Compound	Space group	Theory	Result	observed
orthorhombic KSr2TaO5	No. 71	r²SCAN+rVV10	crystal density 5.60 g/cm3; ΔE vs. competing phases 9 meV per atom; E_coh 6.09 eV atom⁻¹	-
YIrC	P4/mmm	r²SCAN+rVV10	crystal density 9.85 g/cm3; ΔE vs. competing phases 63 meV per atom; E_coh 7.13 eV atom⁻¹; electronic density of states at the Fermi level N(EF) 0.35 per eV per atom	-
TaNbSe2Cl2	P3m1	optB86b-vdW	crystal density 6.71 g/cm3; ΔE vs. competing phases 7 meV per atom	-
rhombohedral Li2InB2	No. 166	r²SCAN+rVV10	crystal density 3.73 g/cm3; E_coh 3.88 eV atom⁻¹; electronic density of states at the Fermi level N(EF) 0.219 per eV per atom	-
tetragonal NaCaCuO2	No. 107	LAK	crystal density 3.71 g/cm3	-
tetragonal CaMgBiSb	No. 129	r²SCAN+rVV10	crystal density 5.73 g/cm3; ΔE vs. competing phases 57 meV per atom; E_coh 3.08 eV atom⁻¹; electronic density of states at the Fermi level N(EF) 0.21 per eV per atom	-
rhombohedral Cs3P11	No. 155	r²SCAN	crystal density 2.56 g/cm3; ΔE vs. competing phases 42 meV per atom; E_coh 3.19 eV atom⁻¹	-
hexagonal CaAu2Al	No. 194	r²SCAN+rVV10	crystal density 9.40 g/cm3; ΔE vs. competing phases 7 meV per atom; E_coh 4.08 eV atom⁻¹; electronic density of states at the Fermi level N(EF) 0.34 per eV per atom	-
beta-cadmium dihydroxide	-	r²SCAN+D4	crystal density 4.97 g/cm3; ΔE vs. competing phases -24 meV per atom	density = 4.79 g/cm³ (given as specific gravity)
monoclinic Ca(ClO2)2 (calcium chlorite)	No. 12	r²SCAN+rVV10	crystal density 2.97 g/cm3; ΔE vs. competing phases 294 meV per atom; E_coh 3.27 eV atom⁻¹	Ca(ClO2)2 (phase not stated): density = 2.71 g/cm³ (298 K)
stishovite (silicon(IV) oxide)	No. 136	r²SCAN+D4	crystal density 4.30 g/cm3; ΔE vs. competing phases 107 meV per atom	density = 4.29 g/cm³ (stishovite (rutile structure), 298 K)
rhombohedral Sr2CoH6I	No. 166	r²SCAN+rVV10	crystal density 4.04 g/cm3; ΔE vs. competing phases -89 meV per atom; E_coh 3.21 eV atom⁻¹	-